First-principles data

A Ga atom (bonded to 4 O; 3.33 Å from the defect) at interstitial H (charge -1; as H on metal; nearest metals In at 1.9 Å, In at 2.0 Å, Zn at 3.3 Å, Zn at 3.3 Å and Ga at 3.3 Å) in InGaZnO4 in the amorphous state was studied in LAK on r²SCAN geometries (remark: such values missed their lab check; a learned potential made the glass; usually not the lowest form at this charge), where its ⁷¹Ga quadrupolar coupling constant C_Q equals 21.4 MHz.